Simulation summary

According to r2SCAN+rVV10, a neutral Sb vacancy in BiSbTe3 in P2/m (Sb-rich) has an E_f of 1.2 eV.

At the DFT-r2SCAN level, a neutral nitrogen vacancy (V_N) in CdZr₆N₄ in Cmcm, No. 63 (nitrogen chemical potential at its upper limit) shows an E_f of 3.6 eV.

At the DFT-r2SCAN level, a neutral selenium vacancy (V_Se) in Cd₃ZnSe₄ in P4̄3m, No. 215 (selenium chemical potential at its upper limit) shows an E_f of 2.8 eV.

According to DFT-r2SCAN, a neutral Co vacancy in CoPt4 in I4/mmm (Co-rich) has an E_f of 1.6 eV.

At the DFT-HSE06 level, a neutral Se vacancy in AgZn2GaSe4 in I-42m (Se-rich) shows an E_f of 2.9 eV.

According to DFT-r2SCAN, a neutral copper vacancy (V_Cu) in Cu₇Ag in Pmmm, No. 47 (copper chemical potential at its upper limit) has an E_f of 0.8 eV.

According to DFT-r2SCAN, a neutral carbon vacancy (V_C) in TaMo₃B₂C₂ in Amm2, No. 38 (carbon chemical potential at its upper limit) has an E_f of 0.4 eV.